DFT results

We ran r²SCAN on ZrMoW (space group Imma, #74) and found that its density of states N(E) averaged over approximately EF ± 0.2 eV is 0.460 states/eV per atom.
When UCoGa5 (space group P4/mmm, #123) is calculated with r²SCAN, the maximum local spin moment is 2.270 Bohr magnetons.